Computed values

We ran HSE06 on monoclinic NaAgRe$_2$O$_8$ in C2/m and found that its calculated smallest valence-to-conduction band separation at the same k-point is 4.05 eV, its calculated fundamental gap including spin–orbit effects is 3.93 eV and its calculated minimum direct band gap with spin-orbit coupling is 3.99 eV.